Q: What does B3LYP-D4/C-PCM with no outer waters give for [Ba(C4H4O6)(H2O)7] in water (distorted bicapped square antiprismatic, singlet, ligand bound by 2 alcohol OH and 1 carboxyl O, protonated at coordinated alcohol O ×2; ligand, in any protonation state: L-tartrate)?
A: The shortest bond length from Ba to the ligand's alcohol OH is 2.847 Å, the longest bond length from Ba to the ligand's alcohol OH is 2.921 Å, the Ba–O coordination distance for the bound carboxyl group is 3.010 Å, the shortest Ba–OH2 bond length is 2.829 Å and the length of the longest barium–water bond is 2.921 Å.